r²SCAN+rVV10 gives monoclinic NpO₂Br [P2₁/m, monoclinic] a net magnetic moment of 0.00 μB per atom.
r2SCAN meta-GGA predicts that TaNbS [P4/nmm] has a colour CIELAB (L*) of 77, a colour CIELAB (a*) of 0.00, a colour CIELAB (b*) of 8 and a colour CIELAB (C*) of 8.
r2SCAN meta-GGA gives monoclinic La₂AsH₃ [C2/m, monoclinic] a computed band gap of 1.28 eV.
r2SCAN meta-GGA predicts that hexagonal intermetallic Sc₂TiZn₆ [P6/mmm, hexagonal] has an absorption of a small sphere in water (400 to 700 nm) of 22 μm²/μm³ and an absorption of a small sphere in water (700 to 1350 nm) of 5.5 μm²/μm³.
r2SCAN meta-GGA gives hexagonal intermetallic CaPd₂Cu₃ [P6/mmm, hexagonal] a permittivity at 633 nm (ε1) of -6.6 and a permittivity at 633 nm (ε2) of 13.
r2SCAN meta-GGA gives orthorhombic rubidium tantalum oxide (Rb₃TaO₄) [Pnma, orthorhombic] an energy above hull of 0.0 meV/atom, a cohesive energy of 5.11 eV/atom, a density of 4.78 g/cm³ and a formation energy with spin-orbit coupling of -2.416 eV/atom.
r2SCAN meta-GGA predicts that Y6Co2Ge [Immm] has an elastic constant (C11) of 96.4 GPa, an elastic constant (C12) of 30.7 GPa, an elastic constant (C13) of 43.0 GPa, an elastic constant (C22) of 103 GPa, an elastic constant (C23) of 37.5 GPa and an elastic constant (C33) of 87.0 GPa.
r2SCAN meta-GGA predicts that orthorhombic intermetallic MnIr₄Ga₃ [Pmmm, orthorhombic] has a sizes of spin moments (with spin-orbit coupling, Mn) of 3.88 μB.